Calculated properties

We ran DFT-r2SCAN on Co substituting for Ir (4-fold site) in Mg2Ir5GaB2 in P4/mbm (1 in 20) and found that its unit-cell parameter a is 9.372 Å, its c-axis lattice parameter is 2.918 Å, its average distance from the impurity site to the 4 nearest atoms is 2.156 Å and its volumetric strain based on volume per atom is -0.849 %.

We ran DFT-r2SCAN on an Ag substitutional on Sn in tin titanium oxide (SnTi₃O₇) in P2₁/m, No. 11 (1 in 4) and found that its largest single-site spin moment (m_max) is 0.132 μB.

We ran DFT-HSE06 on the (100) surface of intermetallic Sc₂Ru₃Al in Cmmm, No. 65 (6.5 Å film) (remark: doubtful) and found that its density of states within about 0.2 eV of the Fermi energy is 0.487 states/eV per atom.

When a neutral interstitial Ar atom in calcium manganese fluoride (CaMnF₆) in P312, No. 149 (24-atom cell) is calculated with PBE0-1/3, the calculated widest DOS gap near the Fermi level EF is 7.009 eV, the calculated energy separation between the highest filled and lowest empty states is 7.009 eV, the total spin moment per cell is 9 μB and the largest single-site spin moment (m_max) is 2.690 μB.

We ran DFT-r2SCAN on the (110) surface of Ge₂Si in Cmc2₁, No. 36 (11.8 Å film, hydrogen-capped) and found that its E_vac − E_CBM is 3.35 eV.

When a Rh substitutional on Cu in MgCu₂SiS₄ in Pmn2₁, No. 31 (1 in 8) is calculated with DFT-HSE06, the calculated energy separation between the highest filled and lowest empty states is 2.008 eV, the total spin moment per cell is 2 μB and the largest single-site spin moment (m_max) is 1.347 μB.

We ran SCAN+rVV10 on titanium monosulphide in P6₃/mmc, No. 194 and found that its density of states within about 0.4 eV of the Fermi energy is 0.598 states/eV per atom.

We ran WC on TaNb2Si6 in C222 and found that its density of states within about 0.2 eV of the Fermi energy is 0.369 states/eV per atom.

We ran DFT-PBEsol on intermetallic Mn₂FeCo in R3m, No. 160 and found that its magnetic moment per atom is 0.25 μB/atom.

When a neutral In vacancy in intermetallic TaNbIn in I4mm, No. 107 (27-atom cell) is calculated with DFT-r2SCAN, the density of states within about 0.4 eV of the Fermi energy is 0.762 states/eV per atom.

When the (112̄0) surface of strontium indium tin oxide (SrIn₂SnO₆) in R3̄, No. 148 (5.5 Å film) is calculated with DFT-r2SCAN, the E_vac − E_CBM is 4.04 eV.

When the (100) surface of orthorhombic Pt₃Si (8.3 Å film) is calculated with r²SCAN+rVV10 (remark: doubtful: it includes the strain energy of another functional's geometry), the E_surf is 2.13 J/m^2.

We ran DFT-PBEsol on palladium aluminum sulfide (Pd₂AlS₃) in Cm, No. 8 and found that its average volume per atom is 18.5 A^3/atom.

When intermetallic ZrZn₃ in P6₃/mmc, No. 194 is calculated with DFT-HSE06, the calculated E_gap is 0.00 eV.

We ran DFT-r2SCAN on the (10-10) surface of W2Fe3P in P63/mmc (8.2 Å film) and found that its work function Φ is 4.73 eV.

When the (010) surface of ruthenium bismuth antimonide (RuBiSb) in P2₁/c, No. 14 (10.2 Å film) is calculated with DFT-HSE06, the calculated E_gap is 0.00 eV.